| Crystal | Case | Method | Remark | Molecular adsorption energy (negative if bound) [eV] |
|---|---|---|---|---|
| clean Cu(111) | (cyclopentadienyl)tris(dimethylamido)hafnium adsorbed on a full inhibitor layer of butyltrihydroxysilane (bound by Si(nBu)(OH)3 → SiC4H11O3* + ½ H2; 5.4 per nm²), A = 1.48 nm² per cell | optB88-vdW//r²SCAN+rVV10 | not checked against measurements; the reference layer relaxed to a lower form | -0.75 |